DFT results

With r2SCAN, we obtain for Pd4GeSi in P4mm (on the lattice of Ni4GeSi) a resistivity times mean free path, ρλ (along c) of 35.45 10⁻¹⁶ Ω m².